ZnSiCS [#160]
functional: GLLB-SC
hole effective mass m_h* harmonically averaged over directions: 0.505 m0

magnesium cadmium zinc sulfide Mg3Cd2Zn3S8 [#35]
functional: TPSS
hole effective mass m_h* harmonically averaged over directions: 0.536 m0

MgZnSi2As4 [#82]
functional: PBEsol
hole effective mass m_h* harmonically averaged over directions: 0.179 m0
Hill-averaged shear modulus G_H: 33.97 GPa
aggregate Young's modulus Y (VRH): 87.46 GPa
frequency of the highest optical mode at Γ in the computed cell: 386.6 cm⁻¹
formation energy referenced to the I-42d phases of ZnSiAs2 and MgSiAs2: 14.17 meV per atom
Voigt-Reuss-Hill Poisson ratio ν_VRH: 0.287

SnGeSi4O12 [#5]
functional: PBEsol
hole effective mass m_h* harmonically averaged over directions: 3.033 m0
formation energy referenced to the C2 phases of GeSi2O6 and SnSi2O6: 3.767 meV per atom

BaCaH4Ge2O8 [#82]
functional: LAK
remark: doubtful
hole effective mass m_h* harmonically averaged over directions: 3.912 m0

Zn2SiO4 [#55]
functional: PBEsol
hole effective mass m_h* harmonically averaged over directions: 1.176 m0
Hill-averaged shear modulus G_H: 71.47 GPa
aggregate Young's modulus Y (VRH): 189.9 GPa
Voigt-Reuss-Hill Poisson ratio ν_VRH: 0.329
speed of sound (longitudinal, polycrystalline): 6.950 km/s

scandium gallium indium nitride ScGa3In2N6 [#6]
functional: RPBE
hole effective mass m_h* harmonically averaged over directions: 0.591 m0

InGa2Se2S [Cm], sheet, 1 layer
functional: PBE
hole effective mass m_h* harmonically averaged over directions: 2.541 m0

ordered AlSe0.5S0.5 [#186], ultrathin sheet, 3L
functional: PBE+D3
hole effective mass m_h* harmonically averaged over directions: 4.667 m0

ordered ZnSe0.5Te0.5 [#31]
functional: PBE
hole effective mass m_h* harmonically averaged over directions: 0.216 m0

Ba2ZnCdO2Se2 [#6]
functional: PW91
hole effective mass m_h* harmonically averaged over directions: 0.531 m0

Ge2Sb4Se3Te5 [Cm], sheet, 1 layer
functional: r2SCAN+rVV10
hole effective mass m_h* harmonically averaged over directions: 0.344 m0